DFT results

According to r2SCAN, an O atom (bonded to 3 In and 1 Zn; 3.05 Å from the defect) at an O vacancy (charge 0; the missing O was bonded to 2 In and 1 Ga; nearest metals In at 1.7 Å, In at 2.3 Å, Ga at 2.4 Å, Ga at 3.1 Å and Zn at 3.5 Å) in amorphous In-Ga-Zn oxide (In:Ga:Zn = 3:1:2) (remark: not checked against measurements; a learned potential made the glass; it may ionize in a larger cell; with the core hole its sign may differ) has an initial-state O 1s binding-energy shift (relative to its element's mean in the defect-free film) of 0.32 eV and an initial-state O 1s binding-energy shift (relative to the same atom without the defect) of 0.04 eV. At the LAK on r2SCAN geometries level, an O atom (bonded to 2 Ga and 1 Zn; 3.20 Å from the defect) at interstitial H (charge -1; as a hydroxyl; nearest metals Ga at 2.5 Å, Ga at 2.6 Å, Ga at 2.6 Å, Ga at 2.7 Å and Ga at 2.8 Å) in gallium zinc oxide (amorphous, 5 Ga per 1 Zn) (remark: such values missed their lab check; a learned potential made the glass; metals trap two of the electrons, and in HSE06 such forms are almost never as stable as charge +1) shows a quadrupole coupling C_Q of ¹⁷O of 4.85 MHz. According to rev-vdW-DF2, gaseous W(C3H5N)(MeCN)Cl4 (C3H5N has SMILES C=CC[N-2]) (from the crystal with space group P21, 2 formula units per primitive cell, an ordered model of a disordered crystal) (remark: a free molecule has an imaginary mode) has a dipole moment of 4.09 D, a mean W-Cl bond length of 2.341 Å and a mean W-N bond length of 2.025 Å. According to PBEsol, the A step (close-packed, with a square microfacet) on the (111) surface of CoSi2 (fluorite structure, unreconstructed, terrace ending in a whole Si-Co-Si layer, one layer high, from the vicinal (113) surface with terraces 5.4 Å wide, lowest-energy edge termination in PBEsol at midway chemical potentials, whose least coordinated atom is Si with 5 neighbours, with 1 more Si atom per period than the crystal and its terraces would have, for the Si atom with 7 neighbours within 2.76 Å) has an outward displacement from the bulk site (normal to the vicinal surface) of -0.07 Å and a mean change in its bond lengths from the bulk of -2.1 %. According to r2SCAN, Se migration by the vacancy mechanism in 4H-SiC (P63mc) (path: the lowest for long-range travel within one plane, on Si's site, paired with a vacancy of Si, charge +1) (remark: not checked against measurements) has a migration barrier of 5.97 eV. At the rev-vdW-DF2 level, an adatom of Sb on free-standing monolayer 2H-MoSe2 (remark: not checked against measurements) shows a binding energy of the free neutral atom to the sheet (positive if bound) of 0.36 eV. At the harmonic transition-state theory on rev-vdW-DF2 level, the surface reaction NO_ads → N_ads + O_ads on the Si termination of PtSi(011) (cell parameters b < a < c) (remark: this method missed its lab check on barriers; the surface itself rearranges) shows a log10 of the backward rate constant in s⁻¹ (300 °C, per site at unit coverages) of -4.9. According to optB88-vdW//rev-vdW-DF2, the reaction CH3CH2NHCH3* → CH3CHNHCH3* + H* on Ni-terminated δ-Ni2Si(100) (axes b < a < c) (remark: not checked against measurements) has a reaction energy (each species adsorbed separately) of 0.52 eV. According to scalar-relativistic CCSD(T), a free pair of neutral neon and cobalt atoms (lowest electronic state found, relative to the separate atoms) (remark: not checked against measurements) has an interaction energy (1 Å apart) of 43.21 eV, an interaction energy (1.1 Å apart) of 26.74 eV, an interaction energy (1.2 Å apart) of 16.65 eV, an interaction energy (1.3 Å apart) of 10.40 eV, an interaction energy (1.4 Å apart) of 6.642 eV and an interaction energy (1.5 Å apart) of 4.456 eV. At the rev-vdW-DF2//r2SCAN+rVV10 level, the reaction HF(g) → HF(surface, split or whole) on hydroxylated monoclinic ZrO2(-111), with 4.5 bridging OH per nm², after adsorbing 6.0 HF per nm² (1.33 nm² cell) (remark: not checked against measurements; a rebuilt layer, which a real surface needn't reach) shows a mean reaction energy (from zero up to this coverage) of -1.42 eV and a mean reaction energy (from 4.5 per nm² up to this coverage) of -0.91 eV. According to vdW-DF2, BH3 adsorbed on bare Co(0001) (coverage 1.19 per nm², intact) (remark: the same calculation in r2SCAN+rVV10 missed its lab check; counts from the monomer, though the vapour can be largely dimers) has an adsorption energy (negative if bound) of -1.26 eV. At the r2SCAN + Boltzmann transport with electron-phonon scattering level, D023-ZrGa3 (remark: this method missed its lab check) shows a phonon-limited resistivity at 295 K (along a) of 10.1 μΩ cm, a phonon-limited resistivity at 295 K (along c) of 24.2 μΩ cm, a phonon-limited resistivity at 295 K (from the conductivity's mean over directions) of 12.5 μΩ cm and an electron mean free path at 295 K, as ρλ over the phonon-limited resistivity of 14.4 nm. According to HSE06, Ge on Ga's site next to a vacancy of Ga in wurtzite GaN (P63mc) (charge 0, spin 1, about C1 symmetry, nucleus: Ga with 4 N at 1.92 to 1.95 Å, 1.92 Å from the atom with the most spin, the lower in isotropic coupling's size of 2 such) (remark: the isotropic part lacks core polarization) has an isotropic ⁶⁹Ga hyperfine coupling a of -51.4 MHz and an axial ⁶⁹Ga hyperfine coupling b (A∥ = a + 2b) of 0.48 MHz. According to r2SCAN-D4//ωB97X-D3(BJ), the gas-phase dissociation TaO(OMe)3 → TaO(OMe)2 + OCH3 (remark: not checked against measurements) has a bond dissociation energy at 0 K of 4.81 eV. At the transition-state theory on r2SCAN+rVV10 level, the reaction O-[C3H9Si]* + HfCl4 → O-HfCl3* + [C3H9Si]Cl at a full inhibitor layer of (dimethylamino)trimethylsilane (bound by SiMe3(NMe2) + H* → SiC3H9* + C2H7N; 2.5 per nm²) on amorphous Si2N2O with 1.7 NH2, 3.4 OH and 3.4 NH per nm² (1.18 nm² cell, gas at 10 Pa) (remark: not checked against measurements; its edge-sharing tetrahedra may be unusually reactive; one patch of a glass that a learned potential made; the slab has a lower form; with estimated vibrations) shows a Arrhenius activation energy of the reaction from the adsorbed state (250 °C) of 1.99 eV, a log10 of the prefactor of the reaction from the adsorbed state in s⁻¹ (250 °C) of 13.1, a log10 of the rate constant of the reaction from the adsorbed state in s⁻¹ (250 °C) of -6.1, a log10 of the reverse rate constant in s⁻¹ (250 °C) of 1.9 and a log10 of the reaction probability per collision (250 °C) of -19.8. At the PBEsol level, the band of the symmetric C-H stretch of CH3 bonded to O (3 modes per cell) at the reacting site after the step O-H* + Hf(OMe)4 → O-Hf(OMe)3* + MeOH on hydroxylated α-cristobalite SiO2(101) (single silanols, 4.9 OH/nm²) (1.6 nm² cell) (remark: not checked against measurements; the product may have lower forms) shows an infrared intensity (per cell, field normal to the surface) of 120 km/mol. At the r2SCAN+rVV10 level, a free-standing (11-20) film of 10 cation layers cut from wurtzite (P63mc) ZnO (with 1 NH3 taken up on each face per 29 Å² cell) (remark: not checked against measurements; sensitive to the arrangement of H) shows a magnitude of the difference between its faces' vacuum levels of 0.00 eV and a change in ionisation energy from the bare film (from the bulk band edge, mean of both faces) of -1.94 eV. According to scalar-relativistic r2SCAN, a free pair of neutral krypton and niobium atoms (lowest electronic state found, classical scattering by the repulsive part of the potential, Nb striking Kr at rest, by laboratory energy) (remark: not checked against measurements) has a nuclear stopping cross section (at 211 eV) of 525 eV Å², a nuclear stopping cross section (at 633 eV) of 963 eV Å², a nuclear stopping cross section (at 2109 eV) of 1680 eV Å² and a nuclear stopping cross section (at 6326 eV) of 2630 eV Å². According to HSE06 on r2SCAN geometries, a Zn atom (bonded to 4 O; 2.35 Å from the defect) at interstitial H (charge +1; as a hydroxyl; nearest metals Zn at 2.4 Å, Zn at 2.4 Å, In at 2.7 Å, In at 2.7 Å and In at 2.7 Å) in a-InGaZnO4 at a low density of 5.24 g/cm³ (remark: such values missed their lab check; a learned potential made the glass) has a quadrupole coupling C_Q of ⁶⁷Zn of 21.7 MHz. According to LAK with a full core hole on r2SCAN geometries, an O atom (neighbours Zn at 1.87 Å (which has 4 O), Zn at 2.00 Å (4 O), In at 2.23 Å (5 O), In at 2.40 Å (6 O)) in amorphous In-Zn oxide (In:Zn = 1:1) (defect-free, quenched sample 1, 1 eV broadening, energy scale calibrated to ZnO's measured peak) (remark: not checked against measurements; a learned potential made the glass) has a peak cross-section of the O K-edge absorption (1st of 5 peaks) of 0.89 Mb, a peak cross-section of the O K-edge absorption (2nd of 5 peaks) of 0.88 Mb, a peak cross-section of the O K-edge absorption (3rd of 5 peaks) of 0.82 Mb, a peak cross-section of the O K-edge absorption (4th of 5 peaks) of 0.43 Mb and a peak cross-section of the O K-edge absorption (5th of 5 peaks) of 0.47 Mb. According to ωB97M-V/SMD//B3LYP-D4, H3PO4-mediated hydrolytic scission of the Si–O bond in aqueous Si(OH)3-OHf(OH)3 (a molecular model of hafnium silicate) (3 further explicit waters, etchant at 1 mol/L, associative path) (remark: this method missed its lab check; the metal has fewer neighbors than in many solids, so may react far more easily than its film; the metal may hold too few waters; forms with a further bridge, which can be much lower, were left out) has a Gibbs energy barrier at 25 °C (largest rise from the reactants or any minimum reached first) of 86.6 kJ/mol and a log10 of the Eyring rate per bond in s⁻¹ (25 °C, 1 mol/L of etchant) of -2.4. According to r2SCAN, the bound vacancy–phosphorus pair in tungsten (Im-3m) (remark: not checked against measurements) has a log10 of the vacancies per host atom needed to trap half of the P (100 °C) of -108.4, a log10 of the vacancies per host atom needed to trap half of the P (400 °C) of -60.6 and a log10 of the vacancies per host atom needed to trap half of the P (800 °C) of -38.4. At the optB88-vdW//r2SCAN+rVV10 level, hexafluoroacetylacetone (enol) adsorbed on a-Al2O3 with a surface OH coverage of 7.2 per nm² (1.11 nm² cell) (remark: not checked against measurements; one patch of a glass that a learned potential made; the slab has a lower form) shows a molecular adsorption energy (negative if bound) of -1.42 eV. At the RPBE ΔSCF on r2SCAN+rVV10 geometries level, a surface Al atom (bonded to 6 Ru and 3 Al, and to O of the adsorbate; 0.1 Å above the adsorbate-free surface's top heavy atom) beside intact adsorbed COS on bare RuAl (110) substrate (coverage 1.00 per nm²) (remark: its lab check passed, but had no case like this; at best metastable, as a reacted form is lower) shows a core-level Al 2p3/2 binding-energy shift (relative to the substrate's own line) of 0.76 eV.